Simulation summary

With optB88-vdW//r2SCAN+rVV10, we obtain for the reaction Ru(CO)3(tmm·H)* + H2 → RuH(CO)3(tmm·H)* + H* (with that H on an atom that held the fragment, and then RuC7H8O3 leaves to the gas) on amorphous Ta2O5 with 4.7 OH per nm², carrying the product of O-H* + Ru(tmm)(CO)3 → O-Ru(CO)3(tmm·H)* (1.27 nm² cell) (remark: not checked against measurements; one patch of a glass that a learned potential made; the slab has a lower form) an ETS − EIS, with the adsorbed state as initial state (IS) of 1.05 eV, a transition-state energy referenced to the reactants at infinite separation of 0.76 eV, a ΔE_rxn (separated reactants → adsorbed products) of -0.77 eV, a reaction energy to the fully separated products, referenced to the separated reactants of 0.48 eV and a product desorption energy of 1.25 eV.

Calculations on C replacing O in α-Ga2O3 (C relaxed into a vacancy–C_i-like complex with q = +4, phonon–electron scattering omitted, directional avg.) with r2SCAN + T-matrix and Boltzmann transport (remark: this method missed its lab check on dopants that give free carriers; the defect's scattering is probably a little low) yield a defect concentration for a 10% reduction in lattice thermal conductivity at 300 K of 1.2e+19 per cm³ and a defect concentration for a 50% reduction in lattice thermal conductivity at 300 K of 1.9e+20 per cm³.

With scalar-relativistic MP2, we obtain for an isolated pair of neutral Cu and Ge atoms (lowest electronic state found, relative to the separate atoms) (remark: not checked against measurements) an interaction potential at an internuclear distance of 0.25 Å of 9551.9 eV, an interaction potential at an internuclear distance of 0.45 Å of 1987.1 eV, an interaction potential at an internuclear distance of 0.5 Å of 1442.2 eV, an interaction potential at an internuclear distance of 0.6 Å of 806.8 eV, an interaction potential at an internuclear distance of 0.7 Å of 467.4 eV and an interaction potential at an internuclear distance of 0.8 Å of 278.6 eV.

With scalar-relativistic MP2, we obtain for a single gas-phase pair of neutral Se and Br atoms (lowest electronic state found, relative to the separated-atom limit) (remark: not checked against measurements) an interaction potential at an internuclear distance of 1.2 Å of 61.68 eV, an interaction potential at an internuclear distance of 1.3 Å of 39.66 eV, an interaction potential at an internuclear distance of 1.4 Å of 24.77 eV, an interaction potential at an internuclear distance of 1.5 Å of 14.78 eV, an interaction potential at an internuclear distance of 1.6 Å of 8.162 eV and an interaction potential at an internuclear distance of 1.8 Å of 1.078 eV.